Task: estimate the BEEF-vdW result for NbTaK2O6 [Fm-3m, cubic].
Answer: relative energy vs. the Cm polymorph 11.86 meV/atom

Q: What does RPA@r²SCAN give for SnSrSe2 [P4/mmm, tetragonal]?
A: The relative energy vs. the Cm polymorph is 10.23 meV/atom.

Q: What does PBEsol+D3 give for ZnMgO2 [P3m1, trigonal]?
A: The relative energy vs. the Cm polymorph is -1.92 meV/atom.

Q: What does LDA (VWN) give for Zn2SSe [R3m] (remark: doubtful: it includes the strain energy of another functional's geometry)?
A: The relative energy vs. the Cm polymorph is -1.82 meV/atom.

Q: What does PET-MAD-S 1.6 (machine-learned potential) give for ZrCu [Cmcm, orthorhombic]?
A: The relative energy vs. the Cm polymorph is 8.02 meV/atom.